{"formula": "TaNbW2S4Se4", "sg": "P-6m2", "case": "+1.6% biaxial strain in the (0001) plane", "xc": "LDA (VWN)", "density of states within about 0.4 eV of the Fermi energy [states/eV per atom]": 0.416}
{"formula": "K3BiNb2O9", "sg": "P4mm", "case": "+3.6% (001) biaxial strain", "xc": "PBE", "density of states within about 0.4 eV of the Fermi energy [states/eV per atom]": 0.203, "avg. in-plane stress (+ = tension) [GPa]": 10.01}
{"formula": "HfVO4", "sg": "I41md", "xc": "r²SCAN", "density of states within about 0.4 eV of the Fermi energy [states/eV per atom]": 0.264, "spin polarisation near the Fermi level [%]": 99.93, "maximum site-projected spin moment [μ_B]": 1.032}
{"formula": "ZrTaNb4N6", "sg": "P3m1", "case": "+0.75% (0001) biaxial strain", "xc": "PBEsol", "density of states within about 0.4 eV of the Fermi energy [states/eV per atom]": 0.256, "elastic strain energy [meV/atom]": 2.513, "avg. in-plane stress (+ = tension) [GPa]": 5.304}
{"formula": "NbV3O8", "sg": "Cmmm", "xc": "r²SCAN", "density of states within about 0.4 eV of the Fermi energy [states/eV per atom]": 0.379, "spin polarisation near the Fermi level [%]": 99.71, "maximum site-projected spin moment [μ_B]": 1.392}
{"formula": "CeYIr6B4", "sg": "P6/mmm", "case": "in the CeYCo6B4 lattice", "xc": "PBEsol", "density of states within about 0.4 eV of the Fermi energy [states/eV per atom]": 0.415}
{"formula": "WTiO4", "sg": "P2_1/c", "xc": "LAK", "density of states within about 0.4 eV of the Fermi energy [states/eV per atom]": 0.506}
{"formula": "Zr4SiC", "sg": "Imma", "case": "(001)-plane biaxial strain: +1.6%, cell clamped out of plane", "xc": "PBEsol", "density of states within about 0.4 eV of the Fermi energy [states/eV per atom]": 0.659, "elastic strain energy [meV/atom]": 5.762, "avg. in-plane stress (+ = tension) [GPa]": 3.009}
{"formula": "Ni3Ag2Cu3Al4", "sg": "P3m1", "xc": "vdW-DF-C09", "density of states within about 0.4 eV of the Fermi energy [states/eV per atom]": 0.403}
{"formula": "Zr3SnS8", "sg": "Imm2", "case": "in the Mo3SnS8 lattice", "xc": "r2SCAN+D3(BJ)-ATM", "density of states within about 0.4 eV of the Fermi energy [states/eV per atom]": 0.166}
{"formula": "PbSi5C3Ge3", "sg": "P3m1", "xc": "r²SCAN", "density of states within about 0.4 eV of the Fermi energy [states/eV per atom]": 0.269}
{"formula": "ordered Ta0.5Nb0.5Co2", "sg": "P-6m2", "case": "non-spin-polarized", "xc": "PBEsol", "density of states within about 0.4 eV of the Fermi energy [states/eV per atom]": 1.447, "energy relative to the ferromagnetically initialized state [meV per Co atom]": 0.08}
{"formula": "ordered Hf0.5Ti0.5NbO4", "sg": "Pm", "case": "uniaxial strain ∥ [100]: -1.2%", "xc": "PBEsol", "density of states within about 0.4 eV of the Fermi energy [states/eV per atom]": 0.459, "elastic strain energy [meV/atom]": 0.714, "σ (uniaxial, tension positive) [GPa]": -1.427}
{"formula": "ordered Ta0.5Nb0.5C", "sg": "R-3m", "xc": "PBE", "density of states within about 0.4 eV of the Fermi energy [states/eV per atom]": 0.340}
{"formula": "W4S3Te5", "sg": "Pm", "case": "+1% uniaxial strain along [010]", "xc": "r2SCAN+D3(BJ)", "density of states within about 0.4 eV of the Fermi energy [states/eV per atom]": 0.226, "elastic strain energy [meV/atom]": 1.128, "σ (uniaxial, tension positive) [GPa]": 1.463}
{"formula": "PtFe", "sg": "R-3m", "xc": "optB86b-vdW", "remark": "not the ground state", "density of states within about 0.4 eV of the Fermi energy [states/eV per atom]": 1.247, "maximum site-projected spin moment [μ_B]": 2.451, "measured": "PtFe (CuAuI type, P4/mmm): ordered moment 2.8 μB (for Fe, 300 K, ordered, moment parallel to c, neutron diffraction)"}